Relaxed structures from a DFT study of the recoil ejection of F from the surface of initially bare Ge(100), with buckled dimers (p(2×2)), then modified (added F: 15.6 per nm²)

They can include metastable forms, forms that only their symmetry keeps from distorting, and reference structures, such as a clean host or a free molecule. Many lattices were held, and may come from another functional. Learned potentials proposed many of the starting structures, and made any amorphous part.

A slab (20 F, 56 Ge and 16 H atoms), relaxed in r2SCAN with the first 32 atoms held:
92
Lattice="11.3135 0 0 0 11.3135 0 0 0 25.3" pbc="T T F"
H 3.683 0.842 2.007
H 9.322 0.855 2
H 4.815 1.974 2.007
H 10.459 1.992 2
H 0.855 3.665 2
H 6.498 3.683 2.007
H 1.992 4.802 2
H 7.63 4.815 2.007
H 3.665 6.511 2
H 9.34 6.498 2.007
H 4.802 7.649 2
H 10.472 7.63 2.007
H 0.842 9.34 2.007
H 6.511 9.322 2
H 1.974 10.472 2.007
H 7.649 10.459 2
Ge 2.828 0 2.938
Ge 8.485 0 2.938
Ge 0 2.828 2.938
Ge 5.657 2.828 2.938
Ge 2.828 5.657 2.938
Ge 8.485 5.657 2.938
Ge 0 8.485 2.938
Ge 5.657 8.485 2.938
Ge 1.414 1.414 4.353
Ge 7.071 1.414 4.353
Ge 4.243 4.243 4.353
Ge 9.899 4.243 4.353
Ge 1.414 7.071 4.353
Ge 7.071 7.071 4.353
Ge 4.243 9.899 4.353
Ge 9.899 9.899 4.353
Ge -0.001 5.651 5.688
Ge 5.656 11.308 5.688
Ge 0.001 0.003 5.778
Ge 2.828 2.823 5.766
Ge 8.494 2.829 5.815
Ge 5.658 5.66 5.778
Ge 2.837 8.485 5.815
Ge 8.484 8.479 5.766
Ge 4.277 1.359 7.112
Ge 1.37 4.274 7.111
Ge 9.934 7.015 7.112
Ge 7.026 9.931 7.111
Ge 9.925 1.399 7.247
Ge 7.054 4.265 7.233
Ge 4.268 7.055 7.247
Ge 1.397 9.922 7.233
Ge 8.387 0.019 8.579
Ge 2.842 0.053 8.613
Ge 5.583 2.82 8.565
Ge 11.304 2.917 8.624
Ge 2.73 5.676 8.579
Ge 8.499 5.71 8.613
Ge 11.239 8.477 8.565
Ge 5.648 8.574 8.624
Ge 1.91 1.967 9.824
Ge 3.663 3.761 9.76
Ge 7.566 7.624 9.824
Ge 9.319 9.417 9.76
Ge 6.98 1.444 10.027
Ge 1.323 7.1 10.027
Ge 9.861 4.302 10.077
Ge 4.204 9.959 10.077
F 9.943 1.264 11.074
F 6.207 5.167 11.145
F 4.286 6.921 11.076
F 0.55 10.822 11.144
Ge 8.71 2.556 11.291
Ge 3.053 8.213 11.291
Ge 0.162 5.497 11.427
Ge 5.819 11.154 11.426
F 1.422 4.242 11.651
F 7.078 9.899 11.651
Ge 4.816 4.24 11.823
Ge 10.473 9.896 11.822
Ge 1.962 1.476 12.181
F 5.824 2.859 12.25
Ge 7.62 7.132 12.181
F 0.166 8.515 12.25
F 8.435 5.606 12.464
F 2.777 11.263 12.464
F 3.206 2.548 12.847
F 8.862 8.204 12.848
F 8.652 2.632 13.016
F 2.994 8.29 13.016
F 5.473 0.201 13.08
F 11.13 5.857 13.08
F 0.666 1.612 13.302
F 4.44 5.044 13.288
F 6.323 7.267 13.303
F 10.097 10.701 13.288
